Q: What does r2SCAN with spin–orbit coupling give for conduction-band electrons in TaAlO4 (Pbcn)?
A: The thermopower S with 1e+18 carriers/cm³ at 900 K is -744 uV/K, the thermopower S with 1e+19 carriers/cm³ at 900 K is -545 uV/K, the thermopower S with 1e+20 carriers/cm³ at 900 K is -348 uV/K and the thermopower S with 1e+21 carriers/cm³ at 900 K is -157 uV/K.

Task: estimate the HSE06 with spin–orbit coupling result for p-type conduction in CaBaSiS4 (P21/m).
Answer: thermopower S with 1e+18 carriers/cm³ at 900 K 719 uV/K, thermopower S with 1e+19 carriers/cm³ at 900 K 521 uV/K, thermopower S with 1e+20 carriers/cm³ at 900 K 325 uV/K and thermopower S with 1e+21 carriers/cm³ at 900 K 142 uV/K

Task: estimate the r2SCAN with spin–orbit coupling result for conduction-band electrons in Au2SeS (Cm) (remark: The undoped crystal's own electrons and holes change the coefficient by 10 μV/K or more up to 10¹⁸ per cm³ at 300 K, up to 10¹⁹ at 600 K and up to 10²⁰ at 900 K, and the second set's often at heavier doping and lower temperature too. Those values hang on the gap, and on giving electrons and holes the same relaxation time. r2SCAN usually makes a gap too narrow. HSE06 gives these bands a gap of 0.55 eV).
Answer: thermopower S with 1e+18 carriers/cm³ at 900 K -97 uV/K, thermopower S with 1e+19 carriers/cm³ at 900 K -127 uV/K, thermopower S with 1e+20 carriers/cm³ at 900 K -186 uV/K and thermopower S with 1e+21 carriers/cm³ at 900 K -71 uV/K

Task: estimate the HSE06 with spin–orbit coupling result for conduction-band electrons in SnCaO3 (R-3).
Answer: thermopower S with 1e+18 carriers/cm³ at 900 K -515 uV/K, thermopower S with 1e+19 carriers/cm³ at 900 K -319 uV/K and thermopower S with 1e+20 carriers/cm³ at 900 K -141 uV/K